Calculated properties

compound  case  theory  remark  optical dielectric constant ε_opt (E ∥ a)  relative permittivity at optical frequencies for E ∥ b  optical-frequency dielectric constant for E ∥ c
TiO2/SnO2 superlattice (rutile phase, (101) stacking)  3/1 cation-layer stacking, stress-free Pc structure, axes of the ideal rutile cell  PBEsol on r²SCAN+rVV10 geometries  this method missed its lab check; the rutile cell can't hold a distortion that may lower it  6.19  6.24  7.25
rutile TiO2 with 1 Ti replaced by Sc and 1 O by Cl in a supercell of 16 formula units  lowest-energy configuration in the search, zero-stress geometry, symmetry Cm, a ≤ b along the parent rutile axes  PBEsol on r²SCAN+rVV10 geometries  this method missed its lab check; the rutile cell can't hold a distortion that may lower it  6.67  6.67  8.02
perovskite SrTiO3 with 6 Sr replaced by Ca and 6 Ti by Hf in a supercell of 8 formula units  single quasirandom supercell with P1 symmetry at zero stress, pseudocubic axes a, b, c from shortest to longest  DFT-LDA  the same calculation in PBEsol on the r2SCAN+rVV10 structure missed its lab check  4.78  4.83  4.75
Al-doped rock-salt MgO (2 Al replacing Mg, 1 Mg vacancy, 16 formula units)  stress-free I4/mmm structure, most stable ordering found, pseudocubic frame with a ≤ b ≤ c  DFT-LDA  the same calculation in PBEsol on the r2SCAN+rVV10 structure missed its lab check  3.10  3.08  3.08
SrZrO3 (perovskite, 8 f.u.) with Bi-for-Sr substitution (×2) and Sr vacancy (×1)  min-energy config. found, stress = 0, SG Pm, axes apc ≤ bpc ≤ cpc  DFT-LDA  the same calculation in PBEsol on the r2SCAN+rVV10 structure missed its lab check  5.16  4.87  5.01
rutile-phase TiO2 containing 1 Sc and 1 Sb in place of Ti atoms per 16 formula units  lowest arrangement found, stress-free, space group Fmmm, the ideal rutile cell's axes a ≤ b  DFT-LDA  the same calculation in PBEsol on the r2SCAN+rVV10 structure missed its lab check  6.90  6.90  8.16
perovskite SrTiO3 with 4 Sr replaced by Ba and 4 Ti by Hf in a supercell of 8 formula units  a single unstressed quasirandom cell of Cc symmetry, pseudocubic lattice parameters a ≤ b ≤ c  DFT (PBEsol)  the same calculation in PBEsol on the r2SCAN+rVV10 structure missed its lab check  5.18  5.16  5.16
MgO (rock salt) with 4 of Mg substituted by B plus 2 Mg-site vacancies in 16 formula units  lowest-energy config. found, stress = 0, SG Cm, pseudocubic a ≤ b ≤ c  PBEsol on r²SCAN+rVV10 geometries  this method missed its lab check; the rock-salt cell is partly reconstructed  2.83  2.83  2.86